First-principles data

Within PBEsol+SOC, VAu (R-3m, rhombohedral) (remark: doubtful) is found to have a density of states within about 0.2 eV of the Fermi energy of 1.216 states/eV per atom.